Computed values

When the (110) surface of MgZrRuRh in F-43m (6.7 Å film) is calculated with HSE03, the computed band gap is 0.00 eV.
We ran HSE06 on the (001) surface of monoclinic MgY2F8 in C2/m, no. 12 (film thickness 8.6 Å) and found that its computed band gap is 8.49 eV.
When orthorhombic HfPdGe in Pnma, no. 62 is calculated with HISS+SOC, the computed band gap is 0.00 eV.
When orthorhombic Fr2Ni3Te4 in Fmmm, no. 69 is calculated with HISS, the computed band gap is 1.75 eV.
We ran PBEsol on the (010) surface of GaAl3N2P2 in Cm (3.5 Å film) and found that its computed band gap is 2.47 eV.
We ran HSE06 on the (101) surface of tetragonal Zr3Pd2Al in P4/mmm, no. 123 (film thickness 11.7 Å) and found that its computed band gap is 0.00 eV.
When tetragonal Mn4CuAl5 in P4/mmm, no. 123 is calculated with PBEsol+DMFT, the computed band gap is 0.00 eV.
When the (110) surface of TaRu3Ge2 in P4/mmm (8.5 Å film) is calculated with HSE12, the computed band gap is 0.00 eV.
When monoclinic V3B4 in C2/m, no. 12 is calculated with PBEsol+DMFT, the computed band gap is 0.00 eV.
We ran HSE06 on the (10-10) surface of hexagonal FePt5 in P-62m, no. 189 (film thickness 16.5 Å) and found that its computed band gap is 0.00 eV.
We ran sX-LDA on rhombohedral Li2CaMgBr6 in R3, no. 146 and found that its computed band gap is 5.02 eV.
When the (11-20) surface of hexagonal ordered Ba0.75Ca0.25 in P-6m2, no. 187 (film thickness 8.4 Å) is calculated with HSE06, the computed band gap is 0.00 eV.
We ran SOGGA on the (100) surface of tetragonal SrMg2PtIn in I4mm, no. 107 (film thickness 6.6 Å) and found that its computed band gap is 0.00 eV.
We ran HSE06 on Lu2W3O12 in C2/c and found that its computed band gap is 5.12 eV.
When the (110) surface of tetragonal Fe5PtPdNi3 in P4mm, no. 99 (film thickness 3.7 Å) is calculated with HSE06, the computed band gap is 0.00 eV.
When the (001) surface of monoclinic KAlS2 in C2/c, no. 15 (film thickness 7.6 Å) is calculated with HSE06, the computed band gap is 4.04 eV.
When trigonal MgCd3SeTe3 in P3m1, no. 156 is calculated with LDA, the computed band gap is 0.47 eV.
When tetragonal Sr2ZrS2Te2 in I4/mmm, no. 139 is calculated with SCAN0, the computed band gap is 1.48 eV.
When tetragonal Ta2CrCo in P4/mmm, no. 123 is calculated with HSE06, the computed band gap is 0.00 eV.
We ran r²SCAN+rVV10+SOC on the (11-20) surface of trigonal Zn3S2Te in P3m1, no. 156 (film thickness 7.9 Å) and found that its computed band gap is 2.20 eV.
When the (010) surface of orthorhombic MnNi5 in Cmmm, no. 65 (film thickness 15.7 Å) is calculated with PBEsol, the computed band gap is 0.00 eV.
We ran LDA on L12-ordered CoNi3 and found that its computed band gap is 0.00 eV.
We ran HSE06 on monoclinic Zr4NiPtGe2Si2 in Cm, no. 8 and found that its computed band gap is 0.00 eV.
We ran HISS on the (10-11) surface of IrCo in P-3m1 (8.8 Å film) and found that its computed band gap is 0.00 eV.